HSE gives substitutional P at the S site in a freestanding 2H-MoS$_{2}$ monolayer under a tensile biaxial strain of 4% (remark: such values missed their lab check) a (+/0) donor level above the valence band of -0.28 eV, a (+/0) donor level below the conduction band of 1.57 eV, a position of the +1/0 defect transition level relative to E$_{vac}$ of -6.44 eV, a (0/-) acceptor level above the valence band of 0.60 eV, a (0/-) acceptor level below the conduction band of 0.69 eV and a position of the 0/-1 defect transition level relative to E$_{vac}$ of -5.56 eV. rev-vdW-DF2 predicts that Hf(NH)Br$_{4}$(ads) → Hf(NH)Br$_{3}$(ads) + Br(ads) on HfN(100) with mixed Hf/N termination (remark: this method missed its lab check) has an E$_{TS}$ − E$_{IS}$, with the adsorbed reactant as initial state of 0.39 eV. LC-ωPBE-D3(BJ)/SMD//B3LYP-D4 predicts that the aqueous cleavage of the Si-O bond of Si(OH)2-O in the ring Si(OH)2O(SiH2O) (a cluster model of strained SiO2) by H2PO4⁻ (3 further explicit waters, etchant at 1 mol/L, associative path) (remark: this method missed its lab check; the change with temperature is unreliable) has a log10 of the per-bond transition state theory rate in s⁻¹ at 80 °C in 1 M etchant of 10.6 and a log10 of the per-bond transition state theory rate in s⁻¹ at 160 °C in 1 M etchant of 9.3. DD-r2SCAN predicts that a molybdenum substitutional on gallium in GaP (net spin moment: 1 μB for charge 0, 0 μB for charge -1) (remark: such values missed their lab check) has a vertical luminescence energy for conduction-band electron capture, initial defect charge 0 of 0.79 eV, an E$_{abs}$ for electron photoemission to the conduction band from q = -1 (vertical) of 0.96 eV, a vertical emission energy for radiative capture of a hole by the defect in charge state -1 of 1.40 eV and an E$_{abs}$ for hole photoemission to the valence band from q = 0 (vertical) of 1.57 eV. rev-vdW-DF2 on r2SCAN+rVV10 geometries predicts that the reaction Si-O + NH3 → Si-NH2 + H-O of one molecule with one Si-O bond in amorphous-phase Hf$_{2}$Si$_{2}$O$_{5}$N$_{2}$ (at one representative 1.6 Å bond, attacked Si coordinated to 2 O and 2 N, leaving O coordinated to 1 Si and 2 Hf at 94° and 154° to that bond) (remark: barely checked against measurements; a learned potential made the glass; other bonds change too; probably about 0.2 eV too low, to judge by coupled cluster on molecules; the search is unsure in glasses with a metal; the highest of 3 saddles; a higher saddle may lie on the way) has an energy of the activated complex relative to the free gas and the bare glass of 2.43 eV. RPBE on r2SCAN geometries gives Nb on Ta's site in Ta4N3 in I4/mmm (vacancy-ordered rock-salt structure, the lowest of the inequivalent sites) (remark: not checked against measurements) a solution energy of Nb relative to bulk Nb and bulk Ta of -0.25 eV. r2SCAN ΔSCF on r2SCAN+rVV10 geometries gives a Zr atom (bonded to 4 N, and to O of the surface) of intact adsorbed Zr(NMe2)4 on a-Al$_{2}$O$_{3}$ functionalized with OH at 7.2 groups/nm² (surface coverage 0.45 nm⁻²) (remark: not checked against measurements; one small patch, and a learned potential made the glass; the surface is metastable, as it has a lower form; at best metastable, as a reacted form is lower; less sure for a transition metal in a compound) a CLS of Zr 3d5/2 relative to Zr coordinated to 4 N in Zr(NMe2)4 vapour of 0.63 eV, an initial-state part of the Zr 3d5/2 shift (relative to Zr bonded to 4 N in gaseous Zr(NMe2)4) of 1.30 eV and a final-state (screening) part of the Zr 3d5/2 shift (relative to Zr bonded to 4 N in gaseous Zr(NMe2)4) of -0.67 eV. HSE predicts that interstitial O near the interface of SiO2 on 4H-SiC(11-20) (0.8 Å into the amorphous SiO2 from interface 1, bonded to 2 Si at charge +1, bonded to 2 Si at charge -2) (remark: one site in one model; its rebonding leaves an atom further out short of a bond; the defect moves or rebonds away from this site; its depth differs with its charge) has a net spin magnetic moment in charge state -1 of 1 μB, a nearest-neighbor distance of the O atom, to Si, charge state -1 of 1.583 Å, a Q(O) from IAO analysis, charge state -1 of -0.93 e and a maximum Hirshfeld spin moment on a single atom (C), charge state -1 of 0.58 μB. r²SCAN gives GaN in F-43m (in tension along [110], other stresses relaxed) a ρv² of the slowest elastic wave at 22.5% elongation of 9.1 GPa. LAK on r2SCAN geometries gives a Zn atom (bonded to 5 O; 3.84 Å from the defect) at an O vacancy holding one H (charge -1; as H on metal; the missing O was bonded to 1 In, 1 Ga and 1 Zn; nearest metals Ga at 1.6 Å, In at 1.9 Å, Zn at 1.9 Å, Ga at 3.2 Å and In at 3.5 Å) in amorphous InGaZnO4 (cooled at 3 K/ps) (remark: such values missed their lab check; a learned potential made the glass; metals trap two of the electrons, and in HSE06 such forms are almost never as stable as charge +1; includes a lasting rearrangement of the glass) a ⁶⁷Zn quadrupole coupling C_Q (eQV_zz/h) of -36.1 MHz. LAK on r2SCAN geometries predicts that a Zn atom (bonded to 4 O at 1.91 to 2.12 Å) (the higher in coupling of 2 such) in amorphous Ga-Zn-O with Ga:Zn = 1:2 (defect-free, melt-quenched sample 7) (remark: such values missed their lab check; a learned potential made the glass) has a ⁶⁷Zn quadrupole coupling C_Q (eQV_zz/h) of 26.0 MHz. r²SCAN predicts that interstitial H at the threading edge (a-type) dislocation in AlN in P63mc (Burgers vector 1/3⟨11-20⟩, line along [0001], glide plane (1-100), core structure: 4 ring, one defect per 10.0 Å of line) has a shortest interatomic distance from H in the bulk crystal (charge state +1) of 1.01 Å and a Lowdin charge of H, bulk defect in charge state +1 of 0.25 e. r2SCAN+rVV10 predicts that the polar Pca2₁ phase of ZrO$_{2}$ with 12.5 cat.% Y and compensating vacancies on 3.12% of O sites (in-plane lattice fixed to the polar phase's (111) plane at 0% biaxial strain, most stable orientation of this phase, one Zr$_{28}$Y$_{4}$O$_{62}$ special quasirandom structure) has a volume/cation of 34.78 Å^3 and a mean of the two in-plane normal stresses (positive in tension) of 0.6 GPa. HISS predicts that a carbon substitutional on oxygen next to a lanthanum substitutional on hafnium in monoclinic HfO$_{2}$ (O site in a shell of 4 Hf, mean radius 2.20 Å, charge states 0 and -1 with net moments of 1 μB and 0 μB respectively) (remark: the host also self-traps holes; such values missed their lab check) has a photoluminescence linewidth at 0 K for recombination of a valence-band hole with the defect in charge state -1 of 0.54 eV. r2SCAN+rVV10 gives one CH4 molecule in hydrogenated amorphous silicon carbonitride (a-SiCN:H, 21 at.% H, Si$_{46}$N$_{32}$C$_{26}$H$_{28}$ cell) (at one cell's bottleneck, in a ring of 10 Si, 6 C and 4 N atoms, centred 1.82 Å from the nearest atom of the undisturbed glass, closest contact H to H 1.73 Å, at the transition state) (remark: the glass is a bond-switching model; for the intact gas, which may also react with the glass) a highest harmonic frequency of the guest (host atoms fixed) of 3210 1/cm, a 2nd largest harmonic wavenumber of the guest species with the host immobilized of 3180 1/cm, a 3rd highest harmonic vibrational wavenumber of the guest in the rigid glass of 3120 1/cm, a 4th highest guest harmonic frequency in the frozen-host approximation of 3010 1/cm, a 5th highest guest harmonic frequency in the frozen-host approximation of 1560 1/cm and a 6th highest guest harmonic frequency in the frozen-host approximation of 1540 1/cm. RPBE predicts that Bi diffusion along the coincidence interface of Rh(111) with O-terminated α-quartz SiO2(0001) (matched at 13:4 surface cells, rotated by 13.9°, SiO2 strained by -1.5% and -1.5%) (remark: the same calculation in r2SCAN missed its lab check; an idealized interface; metastable, as the host can rebuild around the defect; the defect probably lies lower away from the interface) has a segregation energy referenced to the solute's lowest-energy site in bulk Rh (negative values favor segregation) of -1.87 eV. transition-state theory with Eckart tunneling on PBE0-D3(BJ)//ωB97X-D3(BJ) predicts that the gas-phase insertion pathway from AlF$_{3}$ + GeH$_{2}$ to Al(GeH$_{2}$F)F$_{2}$ (remark: the same calculation in ωB97M-V missed its lab check on rates; overstated, as the saddle lies below the reactants; may be far slower at low pressure) has a log10 of the high-pressure-limit rate constant (cm³ molecule⁻¹ s⁻¹) at 100 °C of -9.5, a log10 of the high-pressure-limit rate constant (cm³ molecule⁻¹ s⁻¹) at 200 °C of -9.4, a log10 of the high-pressure-limit rate constant (cm³ molecule⁻¹ s⁻¹) at 300 °C of -9.4 and a log10 of the high-pressure-limit rate constant (cm³ molecule⁻¹ s⁻¹) at 400 °C of -9.4. r²SCAN predicts that a Zn atom (neighbours O at 1.87, 1.90, 2.02 and 2.23 Å; nearest metal Zn at 2.86 Å; 2.55 Å from the defect) at an O vacancy (charge +2; the missing O was bonded to 1 In and 3 Zn; nearest metals Zn at 1.8 Å, In at 2.5 Å, Zn at 2.5 Å, Zn at 2.6 Å and In at 3.3 Å) in amorphous In-Zn-O with In:Zn = 1:2 (remark: such values missed their lab check; a learned potential made the glass; includes a lasting rearrangement of the glass; the sign means little, as η is near 1) has a ⁶⁷Zn quadrupole coupling C_Q (eQV_zz/h) of -33.9 MHz and an asymmetry parameter of the nuclear quadrupole interaction of 0.96. r2SCAN+rVV10 predicts that the reaction Si-O + HBr → Si-Br + H-O of one molecule with one Si-O bond in bond-switch-generated a-SiO$_{2}$ of normal density (single typical site: bond length 1.61 Å, Si under attack with 4 O neighbors, departing O with 2 Si neighbors and a bond angle of 146°) (remark: the glass is a bond-switching model) has a ΔZPE of the pre-reaction complex (vs. free molecule + bare glass) of 0.08 eV. r2SCAN molecular dynamics predicts that the recoil ejection of Br from the surface of initially clean asymmetric-dimer Si(100)-p(2×2) with Br added to a coverage of 3.4 × 10¹⁴ atoms/cm² (1.18 nm² slab at 0 K, outermost Br launched along the outward normal, 1 bond to substrate Si) (remark: this method missed its lab check on differences between elements' cohesive energies; from the kinematics of one elastic head-on hit from behind, so not a sputtering threshold) has a min. He ion impact energy for threshold recoil of 26.1 eV, a min. Ne ion impact energy for threshold recoil of 7.36 eV, a min. Ar ion impact energy for threshold recoil of 5.34 eV, a min. Kr ion impact energy for threshold recoil of 4.74 eV, a min. Xe ion impact energy for threshold recoil of 5.04 eV and a threshold electron energy for knock-on ejection of 151 keV. PBEsol on rescaled r2SCAN geometries gives He migration by the interstitial mechanism in VSi2 in P6222 (remark: not checked against measurements; reaching this path from the most stable site may cost more) an activation barrier for 3D migration neglecting zero-point vibrational energy of 0.34 eV and a 3D diffusion barrier with r2SCAN zero-point correction of 0.31 eV. r2SCAN with semicore states predicts that an O atom (bonded to 1 In, 2 Ga and 1 Zn at 1.99 to 2.09 Å) in amorphous InGaZnO_x (In/Ga/Zn molar ratio 3/2/1) (defect-free, melt-quenched sample 8) (remark: such values missed their lab check; a learned potential made the glass) has a C_Q (e²qQ/h) of ¹⁷O of -2.19 MHz. all-electron r2SCAN ΔSCF on r2SCAN+rVV10 geometries predicts that an F atom (bonded to Br; F-Br 1.74 Å) of gaseous bromine trifluoride (BrF3) (gas phase, single molecule) has a chemical shift ΔE$_{b}$ of the fluorine 1s binding energy relative to fluorine bonded to hydrogen in HF vapour of -0.37 eV. r²SCAN predicts that P-doped CdTe (F-43m, 4.5×10²⁰ cm⁻³, 3.12% of Te sites substituted) (periodic doping, neutral charge state, lattice vectors held at pristine r2SCAN+rVV10 values, SOC off) (remark: the same calculation in HSE06 missed its lab check) has a Burstein–Moss shift of the undoped host at the same hole concentration in the rigid-band approximation of 0.247 eV, an optical effective mass of the undoped host at the same hole concentration in the rigid-band approximation of 0.614 m₀ and a ħω_p (unscreened, undoped host in the RBA, equal hole density) of 1.01 eV. HSE06//r2SCAN+rVV10 gives the reaction O(surface) + F2(g) → 2 F(surface) + 1/2 O2(g) on initially clean m-WO$_{3}$(001) after O → 2 F exchange at 2.8 O sites per nm² (1.08 nm² surface cell) (remark: not checked against measurements) an average reaction energy from zero to this coverage of -3.71 eV. r²SCAN predicts that an O atom (bonded to 4 Zn; 3.71 Å from the defect) at two interstitial H from a split H2 (charge 0; as one H on metal and a hydroxyl; the metals nearest to either H are Zn at 1.6 Å, Zn at 1.7 Å, Zn at 2.5 Å, Zn at 2.5 Å and In at 2.7 Å) in amorphous In-Zn oxide (In:Zn = 1:3) (remark: not checked against measurements; a learned potential made the glass; includes a lasting rearrangement of the glass; with the core hole its sign may differ) has an O 1s BE shift (initial state only) vs. mean O BE of the defect-free film of -0.32 eV and an O 1s BE shift (initial state only, same atom, defective minus pristine) of 0.09 eV. PBEsol on r2SCAN geometries predicts that a sodium substitutional on ruthenium in RuTi in Pm$\bar{3}$m (remark: not checked against measurements) has a solution energy of Na relative to bulk Na and bulk Ru of 4.12 eV. RPBE predicts that substitutional Zn at the Σ5(310)[001] symmetric tilt grain boundary in fcc Cu (0.20 nm² of GB area per Zn atom, stretched perpendicular to the GB plane at 0 K, in-plane lattice parameters fixed, bicrystal of 40 sites, 3.6 Å minimum width, GBs 12 Å apart, strain measured from the undoped bicrystal length, tension taken as positive) has a normal traction at 15.75% strain of 12.9 GPa. r²SCAN predicts that an O atom (bonded to 3 Ga; 3.52 Å from the defect) at an O vacancy (charge +2; the missing O was bonded to 2 Ga; nearest metals Ga at 2.7 Å, Ga at 2.7 Å, Ga at 2.9 Å, Ga at 2.9 Å and Ga at 3.4 Å) in amorphous In-Ga-O with In:Ga = 1:5 (remark: not checked against measurements; a learned potential made the glass; includes a lasting rearrangement of the glass; without the cell's charged background, about 0.2 eV higher per unit of positive charge; with the core hole its sign may differ) has an O 1s BE shift (initial state only) vs. mean O BE of the defect-free film of -0.04 eV and an O 1s BE shift (initial state only, same atom, defective minus pristine) of -0.22 eV. r2SCAN+rVV10 on rev-vdW-DF2 geometries predicts that an ordered monolayer of the thiol C12H26S (R-SH → RS* + ½ H2, R = dodecyl) on adsorbate-free Ru(10$\bar{1}$0) surface (3.49 molecules/nm², 2 per cell) (remark: not checked against measurements) has a grafting energy per molecule from the vapour onto the ungrafted surface (favourable when negative) of -3.48 eV and a bare-surface work function Φ$_{0}$ of 4.83 eV. r2SCAN on r2SCAN+rVV10 geometries gives a C atom (in CH3Al; bonded to 3 H and Al) of reacted AlMeCl2 (split into CH3Al (on Mo) and 2 × Cl (on Mo)) on bare Mo(110) (coverage 0.89 per nm²) (remark: other products may be lower; a charge-transfer final state, so the main line may lie higher) a net Bader charge of the core-ionized carbon atom, core-hole charge included of -1.38 e and a Bader electron gain ΔN of the adsorbate in response to core ionization (overestimates the transferred charge) of 0.91. rev-vdW-DF2 predicts that the reaction Al(MeCp)I2* → Al(MeCp)I* + I* on Al-terminated D023-ZrAl3(110) has an Al–I distance in the transition state, breaking bond of 3.31 Å, an imaginary frequency of the transition state (magnitude, rigid slab) of 22 1/cm, a transition-state net Bader charge of the adsorbate of -1.22 e and a zero-point energy correction to the forward activation energy of -0.01 eV.